Q: What does HSE give for strontium tellurate in P2_1/c?
A: The theoretical band gap is 4.4 eV.

Q: What does r2SCAN+U give for SrMnF6 in R-3?
A: The crystal density is 3.67 g/cm^3 and the E_compound − E_competing phases is 30 meV atom⁻¹.
In experiments on SrMnF6 (BaGeF6 type, R-3m), the density is 4.43 g/cm³ (powder, X-ray density).